DFT results

## O-site F dopant in a-In2O3, at an O site originally bonded to In at 2.10 Å, In at 2.18 Å, In at 2.21 Å, In at 2.22 Å
r²SCAN results
remark: a learned potential made the glass; not checked against measurements; one site in one model; in a larger cell the conduction band may take its electrons; includes a lasting rearrangement of the glass
(+/−) charge transition level below the CBM: -1.10 eV

## an interstitial O2 molecule in amorphous In-Ga-Zn oxide (In:Ga:Zn = 4:1:1), at a site beside a void where it rests at charge 0 as a triplet O2 molecule, with O bonded to In at 2.49 Å, and O bonded to no metal
HSE06 results
remark: a learned potential made the glass; not checked against measurements, and a related check on crystals missed; one site in one model
(0/2−) charge transition level below the CBM: 0.61 eV

## an interstitial O2 molecule in amorphous In-Ga-Zn oxide (In:Ga:Zn = 2:3:1), at a site beside a void where it rests at charge 0 as a triplet O2 molecule, with O bonded to no metal, and O bonded to Zn at 2.21 Å
DD-PBE0 results
remark: a learned potential made the glass; not checked against measurements, and a related check on crystals missed; one site in one model
(0/2−) charge transition level below the CBM: 1.31 eV
(0/−) charge transition level below the CBM: 1.68 eV
(−/2−) charge transition level below the CBM: 0.94 eV

## oxygen interstitial (O_i) in low-density amorphous InGaZnO4, density 5.24 g/cc, at a site where it rests at charge 0 as a peroxide ion, with O bonded to Ga at 1.94 Å, Ga at 1.97 Å, and O bonded to Zn at 1.97 Å, In at 2.34 Å
r²SCAN results
remark: a learned potential made the glass; not checked against measurements, and a related check on crystals missed; a single hole may be bound too weakly; one site in one model; includes a lasting rearrangement of the glass
(0/−) charge transition level below the CBM: 0.83 eV
(−/2−) charge transition level below the CBM: 0.66 eV
(0/−) charge transition level above the VBM: 0.72 eV
(−/2−) charge transition level above the VBM: 0.89 eV

## O interstitial in amorphous In-Zn-O (In:Zn = 1:1), at a site where it rests at charge 0 as a peroxide ion, with O bonded to Zn at 2.12 Å, In at 2.19 Å, and O bonded to In at 2.25 Å, In at 2.34 Å, In at 2.55 Å
HSE06 (relaxed in HSE06) results
remark: a learned potential made the glass; not checked against measurements, and a related check on crystals missed; the RPA puts such levels lower in energy; one site in one model; includes a lasting rearrangement of the glass
(0/2−) charge transition level below the CBM: 0.40 eV

## interstitial O in amorphous In-Ga-Zn oxide (In:Ga:Zn = 2:1:3), at a site where it rests at charge 0 as a peroxide ion, with O bonded to Zn at 2.01 Å, Zn at 2.01 Å, Zn at 2.05 Å, and O bonded to Zn at 1.92 Å, In at 2.20 Å
HSE06 results
remark: a learned potential made the glass; not checked against measurements, and a related check on crystals missed; a single hole may be bound too weakly; one site in one model
(0/−) charge transition level below the CBM: 0.46 eV
(−/2−) charge transition level below the CBM: 1.26 eV
(0/−) charge transition level above the VBM: 1.77 eV
(−/2−) charge transition level above the VBM: 0.97 eV

## O interstitial in amorphous In-Zn-O (In:Zn = 1:3), at a site where it rests at charge 0 as a peroxide ion, with O bonded to Zn at 2.12 Å, In at 2.16 Å, and O bonded to Zn at 1.99 Å, Zn at 2.04 Å, Zn at 2.13 Å
DD-PBE0 results
remark: a learned potential made the glass; not checked against measurements, and a related check on crystals missed; a single hole may be bound too weakly; one site in one model
(0/−) charge transition level below the CBM: 0.70 eV
(−/2−) charge transition level below the CBM: 1.22 eV
(0/−) charge transition level above the VBM: 2.08 eV
(−/2−) charge transition level above the VBM: 1.56 eV

## substitutional N on the O site in amorphous In-Zn-O (In:Zn = 2:1), at an O site originally bonded to In at 2.09 Å, In at 2.09 Å, In at 2.12 Å
DD-PBE0 results
remark: a learned potential made the glass; not checked against measurements, and a related check on crystals missed; one site in one model; includes a lasting rearrangement of the glass
(+/−) charge transition level below the CBM: 0.23 eV
(+/−) charge transition level above the VBM: 2.26 eV